Simulation summary

atomic I adsorbed on the Al-terminated (110) surface of D0₂₃ ZrAl3, lateral cell area: 1.47 nm² by optB88-vdW//rev-vdW-DF2 (remark: not checked against measurements) → mean formation energy per adsorbate (0.7 per nm², against I2(g)) -2.00 eV, mean formation energy per adsorbate (2.0 per nm², against I2(g)) -2.01 eV, mean formation energy per adsorbate (2.7 per nm², against I2(g)) -1.92 eV, mean formation energy per adsorbate (4.1 per nm², against I2(g)) -1.84 eV, mean formation energy per adsorbate (4.8 per nm², against I2(g)) -1.78 eV, mean formation energy per adsorbate (5.4 per nm², against I2(g)) -1.70 eV